Calculated properties

LDA run on ScAuIn, (11-20)-oriented film, about 9 Å thick, with Ga for the outermost In finished: electron work function = 4.36 eV
r2SCAN+SOC run on YbNi2Si2 (I4/mmm), (100) surface, 5.8 Å film finished: electron work function = 4.07 eV
PBEsol run on IrNiO₄ (P2/c, #13), (001) surface, 7.5 Å film (remark: doubtful) finished: electron work function = 6.03 eV
PBEsol run on Cr₂As (P4/nmm, #129), (001) surface, 6.2 Å film (remark: doubtful) finished: electron work function = 4.10 eV
PBEsol run on Hf₂NbCN₂ (I4mm, #107), (110) surface, 11.2 Å film finished: electron work function = 2.89 eV
PBEsol run on ZrNbSn (I4/mmm), (001) surface, 15.4 Å film finished: electron work function = 3.66 eV
PBEsol run on Ba₂Mg₂ScBi₄ (C2/m, #12), (001) surface, 21.6 Å film finished: electron work function = 2.69 eV
PBEsol run on Nb₃Au (P4/mmm, #123), (110) surface, 11.9 Å film finished: electron work function = 4.53 eV
PBEsol+SOC run on PbFCl-type cerium oxychloride (P4/nmm, #129), (100) surface, 6.0 Å film finished: electron work function = 2.26 eV
r2SCAN+SOC run on TaW₂MoN₄ (P-6m2, #187), (11-20) surface, 7.1 Å film finished: electron work function = 4.30 eV
HSE06 run on Zr₃Ti₃GeSi₂ (P-62m, #189), (10-10) surface, 12.2 Å film finished: electron work function = 3.54 eV
r2SCAN+SOC run on LaFeAl4 (Pmma), (001) surface, 6.9 Å film finished: electron work function = 3.01 eV